First-principles data

At the r2SCAN+rVV10 level, ZnAlSb2 (space group I-42d) shows a DOS at the Fermi level of 0.59 per eV per atom.
At the r2SCAN meta-GGA level, BaIrGa4 (space group Pmma) shows an average QTAIM charge of Ba of 1.21 e, an average QTAIM charge of Ir of -1.47 e and an average QTAIM charge of Ga of 0.06 e.
According to r2SCAN+rVV10, C22H40N4 (space group P-1) has a closest H–N contact distance of 1.01 angstrom, a closest C–H contact distance of 1.08 angstrom and a closest C–N contact distance of 1.30 angstrom.
According to r2SCAN meta-GGA, La3Y3MgS8 (space group R-3m) has an electron occupation of the 5d subshell per lanthanum atom of 2.0, an electron occupation of the 4f subshell per lanthanum atom of 0.2, a mean energy of the filled lanthanum 4f states measured from the Fermi level of -3.00 eV, an electron occupation of the 4d subshell per yttrium atom of 2.0, an electron occupation of the 3p subshell per sulfur atom of 4.7 and a mean energy of the filled sulfur 3p states measured from the Fermi level of -4.52 eV.